First-principles data

## TiZn [No. 166]
GGA-PBE results
bulk elastic modulus: 93 GPa